DFT results

DFT-PBEsol run on hexagonal RbNiCl₃ (P6₃/mmc), biaxial ε∥ = -2%, (0001) plane finished: lowest q = 0 optical phonon frequency ν_opt (minus sign if imaginary) = 44.23 cm^-1
DFT-PBEsol run on rhombohedral ordered Mg₀.₅Cd₀.₅S (R3m) finished: lowest q = 0 optical phonon frequency ν_opt (minus sign if imaginary) = 58.11 cm^-1
MACE-MPA-0 (machine-learned potential) run on orthorhombic MnCoPdCu (Pmm2) finished: lowest q = 0 optical phonon frequency ν_opt (minus sign if imaginary) = 114.9 cm^-1
DFT-PBEsol run on tetragonal TiRu₂Al (P4/mmm), uniaxially strained by +3% along [001] finished: lowest q = 0 optical phonon frequency ν_opt (minus sign if imaginary) = 154.8 cm^-1
rigid-ion Morse (force field) run on cubic BaTiO₃, uniaxially strained by -0.8% along [110] finished: lowest q = 0 optical phonon frequency ν_opt (minus sign if imaginary) = 190.8 cm^-1
GFN1-xTB (tight binding) run on orthorhombic In₄AlP₄As (Imm2) finished: lowest q = 0 optical phonon frequency ν_opt (minus sign if imaginary) = 26.15 cm^-1
DFT-PBEsol run on tetragonal ordered W₀.₅Mo₀.₅O₃ (P4mm), biaxial ε∥ = -2.4%, (001) plane (remark: doubtful) finished: lowest q = 0 optical phonon frequency ν_opt (minus sign if imaginary) = -495.1 cm^-1
PET-OMat-S (machine-learned potential) run on tetragonal CoNi₂Ge₆ (I4/mmm) finished: lowest q = 0 optical phonon frequency ν_opt (minus sign if imaginary) = 75.16 cm^-1
PET-MAD-S 1.6 (machine-learned potential) run on trigonal PbMgSSe (P3m1) finished: lowest q = 0 optical phonon frequency ν_opt (minus sign if imaginary) = -39.84 cm^-1
DFT-PBEsol run on Au2S (Pn-3m) finished: lowest q = 0 optical phonon frequency ν_opt (minus sign if imaginary) = 15.41 cm^-1
SevenNet-l3i5 (machine-learned potential) run on trigonal Ga₄Al₂N₃As₃ (P3m1) finished: lowest q = 0 optical phonon frequency ν_opt (minus sign if imaginary) = 34.77 cm^-1
DFT-PBEsol run on Cs2Pt3S2Se2 (Fmm2), +1.5% uniaxial strain along [100] finished: lowest q = 0 optical phonon frequency ν_opt (minus sign if imaginary) = 45.61 cm^-1
PBE+D3(BJ) run on tetragonal As₂O₂BrI (P4mm) finished: lowest q = 0 optical phonon frequency ν_opt (minus sign if imaginary) = -149.4 cm^-1
GFN1-xTB (tight binding) run on Ru, biaxial ε∥ = -2.4%, (112̄0) plane finished: lowest q = 0 optical phonon frequency ν_opt (minus sign if imaginary) = 172.4 cm^-1
DFT-PBEsol run on rhombohedral HgZnSeTe (R3m), (101̄0) biaxial strain, ε∥ = -3%, ε⊥ = 0 finished: lowest q = 0 optical phonon frequency ν_opt (minus sign if imaginary) = 13.03 cm^-1
MACE-MPA-0 (machine-learned potential) run on monoclinic Fe₃Co₃AsP₂ (Pm) finished: lowest q = 0 optical phonon frequency ν_opt (minus sign if imaginary) = 111.7 cm^-1